Calculated properties

Compound & Symmetry & System & Functional & Remark & Result \\
\hline
m-HfO$_2$ & - & palladium-for-hafnium substitution (Pd$_{Hf}$), charge -1, spin 1/2, about C1 symmetry, nucleus: O with 1 Pd at 1.97 Å and 2 Hf at 2.02 to 2.11 Å, 1.97 Å from the atom with the most spin & r²SCAN on HSE06 geometries & in a test radical the isotropic part was over 25% off the all-electron value & isotropic ¹⁷O hyperfine coupling a -16.9 MHz; axial ¹⁷O hyperfine coupling b (A∥ = a + 2b) -3.89 MHz \\
α-Al$_2$O$_3$ & - & chlorine-for-oxygen substitution neighboring a fluorine-for-oxygen substitution (Cl$_{O}$–F$_{O}$), charge -1, spin 1/2, about C1 symmetry, nucleus: O with 4 Al at 1.83 to 2.14 Å, 3.34 Å from the atom with the most spin & DD-PBE0 on HSE06 geometries & this charge is never the stable one & isotropic ¹⁷O hyperfine coupling a -38.9 MHz; axial ¹⁷O hyperfine coupling b (A∥ = a + 2b) -3.99 MHz; quadrupole coupling eQVzz/h of ¹⁷O 2.99 MHz; net spin on the atom (in its Voronoi cell) 0.034 electrons \\
MgO & - & manganese-for-magnesium substitution (Mn$_{Mg}$), charge +2, spin 3/2, about Oh symmetry, nucleus: O with 1 Mn at 1.93 Å and 5 Mg at 2.13 to 2.34 Å, 1.93 Å from the atom with the most spin, mean of 6 alike & r²SCAN on HSE06 geometries & in a test radical the isotropic part was over 25% off the all-electron value & isotropic ¹⁷O hyperfine coupling a -1.89 MHz; axial ¹⁷O hyperfine coupling b (A∥ = a + 2b) 2.94 MHz \\
ZrHfO$_4$ & Pc, No. 7 & nitrogen-for-oxygen substitution neighboring an yttrium-for-hafnium substitution (N$_{O}$–Y$_{Hf}$), polar orthorhombic phase, Hf and Zr in alternate (001) planes, charge +3, spin 1/2, on the O site with 2 Hf and 1 Zr at a mean 2.11 Å, about C1 symmetry, nucleus: O with 2 Zr at 2.02 to 2.20 Å and 1 Hf at 2.13 Å, 3.25 Å from the atom with the most spin & PBEsol on HSE06 geometries & - & isotropic ¹⁷O hyperfine coupling a -3.00 MHz; axial ¹⁷O hyperfine coupling b (A∥ = a + 2b) -2.30 MHz; quadrupole coupling eQVzz/h of ¹⁷O 1.31 MHz; net spin on the atom (in its Voronoi cell) 0.013 electrons \\
ZnO & - & lithium-for-zinc substitution neighboring a magnesium-for-zinc substitution (Li$_{Zn}$–Mg$_{Zn}$), charge 0, spin 1/2, about Cs symmetry, nucleus: O with 1 Li at 1.88 Å and 3 Zn at 1.94 to 1.95 Å, 3.41 Å from the atom with the most spin, mean of 2 alike & r²SCAN on HSE06 geometries & in a test radical the isotropic part was over 25% off the all-electron value & isotropic ¹⁷O hyperfine coupling a -3.38 MHz; axial ¹⁷O hyperfine coupling b (A∥ = a + 2b) -4.38 MHz \\
α-quartz GeO$_2$ & - & nitrogen-for-oxygen substitution neighboring an yttrium-for-germanium substitution (N$_{O}$–Y$_{Ge}$), charge 0, spin 1, about C1 symmetry, nucleus: O with 1 Ge at 1.71 Å and 1 Y at 2.09 Å, 2.82 Å from the atom with the most spin & hybrid DFT (HSE06) & - & isotropic ¹⁷O hyperfine coupling a -7.21 MHz; axial ¹⁷O hyperfine coupling b (A∥ = a + 2b) -2.80 MHz; quadrupole coupling eQVzz/h of ¹⁷O -5.91 MHz; field-gradient asymmetry η 0.09; net spin on the atom (in its Voronoi cell) 0.032 electrons; net s spin on the atom (in its PAW sphere) 0.002 electrons \\
baddeleyite (ZrO$_2$) & - & tungsten-for-zirconium substitution (W$_{Zr}$), charge +1, spin 1/2, about C1 symmetry, nucleus: O with 1 W at 2.04 Å and 3 Zr at 2.19 to 2.33 Å, 2.04 Å from the atom with the most spin & r²SCAN on HSE06 geometries & in a test radical the isotropic part was over 25% off the all-electron value & isotropic ¹⁷O hyperfine coupling a -1.47 MHz; axial ¹⁷O hyperfine coupling b (A∥ = a + 2b) -3.03 MHz \\
tetragonal TiSrO$_3$ & I4/mcm, No. 140 & platinum-for-titanium substitution (Pt$_{Ti}$), charge +1, spin 1/2, about C1 symmetry, nucleus: O with 1 Pt at 1.94 Å, 1 Ti at 2.04 Å and 3 Sr at 2.66 to 2.78 Å, 1.94 Å from the atom with the most spin & hybrid DFT (HSE06) & some of the distortion may be the host's own & isotropic ¹⁷O hyperfine coupling a -8.80 MHz; axial ¹⁷O hyperfine coupling b (A∥ = a + 2b) -19.5 MHz; quadrupole coupling eQVzz/h of ¹⁷O -6.83 MHz; field-gradient asymmetry η 0.54; net spin on the atom (in its Voronoi cell) 0.117 electrons; net s spin on the atom (in its PAW sphere) 0.002 electrons \\
beta-Ga$_2$O$_3$ & - & beryllium-for-gallium substitution neighboring a calcium-for-gallium substitution (Be$_{Ga}$–Ca$_{Ga}$), charge -1, spin 1/2, on the Ga site with 4 O at a mean 1.84 Å and the Ga site with 6 O at a mean 2.00 Å, about C1 symmetry, nucleus: O with 1 Be at 1.63 Å and 2 Ga at 1.84 to 1.93 Å, 2.41 Å from the atom with the most spin & r²SCAN on HSE06 geometries & in a test radical the isotropic part was over 25% off the all-electron value & isotropic ¹⁷O hyperfine coupling a -26.3 MHz; axial ¹⁷O hyperfine coupling b (A∥ = a + 2b) -24.5 MHz \\
alpha-quartz SiO$_2$ & - & aluminum-for-silicon substitution neighboring the sodium interstitial (Al$_{Si}$–Na$_{i}$), charge +1, spin 1/2, about C1 symmetry, nucleus: O with 1 Si at 1.61 Å and 1 Al at 1.72 Å, 2.52 Å from the atom with the most spin & hybrid DFT (HSE06) & HSE06, which gave the structure, may spread the hole too far & isotropic ¹⁷O hyperfine coupling a -20.6 MHz; axial ¹⁷O hyperfine coupling b (A∥ = a + 2b) -43.0 MHz; quadrupole coupling eQVzz/h of ¹⁷O 4.89 MHz; field-gradient asymmetry η 0.39; net spin on the atom (in its Voronoi cell) 0.258 electrons; net s spin on the atom (in its PAW sphere) 0.005 electrons \\